{"compound": "Rb2ReH9", "space_group": "P-62m, #189", "method": "r2SCAN", "shear modulus of elasticity [GPa]": 7.4, "E [GPa]": 19.5, "Poisson ratio": 0.31, "density ρ [g/cm^3]": 3.72, "bulk modulus −V(∂P/∂V) [GPa]": 17.3, "universal anisotropy index A^U": 0.03}
{"compound": "MnPd9Bi2", "space_group": "P4/mmm, #123", "method": "r2SCAN", "shear modulus of elasticity [GPa]": 50.4, "E [GPa]": 136, "Poisson ratio": 0.35, "density ρ [g/cm^3]": 12, "bulk modulus −V(∂P/∂V) [GPa]": 148, "universal anisotropy index A^U": 0.26}
{"compound": "C16H16CoN2O4", "space_group": "P-1, #2", "method": "r²SCAN+rVV10", "shear modulus of elasticity [GPa]": 9.9, "E [GPa]": 26.0, "Poisson ratio": 0.31, "density ρ [g/cm^3]": 1.72, "bulk modulus −V(∂P/∂V) [GPa]": 17.7, "universal anisotropy index A^U": 11}
{"compound": "Ca2Ru2Al", "space_group": "Immm, #71", "method": "r2SCAN", "shear modulus of elasticity [GPa]": 38.0, "E [GPa]": 99.4, "Poisson ratio": 0.31, "density ρ [g/cm^3]": 4.92, "bulk modulus −V(∂P/∂V) [GPa]": 79.7, "universal anisotropy index A^U": 0.47}
{"compound": "BaMoSbO6", "space_group": "P312", "method": "r²SCAN+U", "shear modulus of elasticity [GPa]": 36.7, "E [GPa]": 97.0, "Poisson ratio": 0.32, "density ρ [g/cm^3]": 5.32, "bulk modulus −V(∂P/∂V) [GPa]": 78.1, "universal anisotropy index A^U": 2.0}
{"compound": "Y2Zn7In", "space_group": "P-4m2, #115", "method": "r2SCAN", "shear modulus of elasticity [GPa]": 38.1, "E [GPa]": 99.1, "Poisson ratio": 0.30, "density ρ [g/cm^3]": 6.73, "bulk modulus −V(∂P/∂V) [GPa]": 82.5, "universal anisotropy index A^U": 0.24}
{"compound": "YCoSiN", "space_group": "P4/nmm, #129", "method": "r2SCAN", "shear modulus of elasticity [GPa]": 84.8, "E [GPa]": 219, "Poisson ratio": 0.29, "density ρ [g/cm^3]": 5.85, "bulk modulus −V(∂P/∂V) [GPa]": 170, "universal anisotropy index A^U": 0.19}
{"compound": "tetragonal ZnF2", "method": "r2SCAN", "shear modulus of elasticity [GPa]": 37.5, "E [GPa]": 102, "Poisson ratio": 0.36, "density ρ [g/cm^3]": 4.96, "bulk modulus −V(∂P/∂V) [GPa]": 115, "universal anisotropy index A^U": 2.0, "experimental value": "shear modulus = 39.37 GPa (rutile, 296 K, Hill average from single-crystal elastic constants, ultrasonic pulse), Poisson's ratio = 0.334 (rutile, 296 K, Hill average from single-crystal elastic constants, ultrasonic pulse), density = 4.84 g/cm³ (tetragonal), bulk modulus = 105.15 GPa (rutile, 296 K, adiabatic, Hill average from single-crystal elastic constants, ultrasonic pulse)"}
{"compound": "TiCoRhCu", "space_group": "Pmmm", "method": "r2SCAN", "shear modulus of elasticity [GPa]": 97.0, "E [GPa]": 249, "Poisson ratio": 0.28, "density ρ [g/cm^3]": 8.93, "bulk modulus −V(∂P/∂V) [GPa]": 192, "universal anisotropy index A^U": 0.99}
{"compound": "SrCoIrGe2", "space_group": "I-4m2", "method": "r2SCAN", "shear modulus of elasticity [GPa]": 60.7, "E [GPa]": 147, "Poisson ratio": 0.21, "density ρ [g/cm^3]": 8.75, "bulk modulus −V(∂P/∂V) [GPa]": 80.9, "universal anisotropy index A^U": 0.61}
{"compound": "Ni2ZnGa", "space_group": "Fm-3m, #225", "method": "r2SCAN", "shear modulus of elasticity [GPa]": 41.8, "E [GPa]": 116, "Poisson ratio": 0.39, "density ρ [g/cm^3]": 8.94, "bulk modulus −V(∂P/∂V) [GPa]": 175, "universal anisotropy index A^U": 22}
{"compound": "SrPdSi2", "space_group": "Cmcm, #63", "method": "r2SCAN", "shear modulus of elasticity [GPa]": 40.3, "E [GPa]": 105, "Poisson ratio": 0.30, "density ρ [g/cm^3]": 5.17, "bulk modulus −V(∂P/∂V) [GPa]": 84.4, "universal anisotropy index A^U": 0.31}